[HSE06@PBE] YOCl (P4/nmm): calculated minimum vertical band gap = 6.437 eV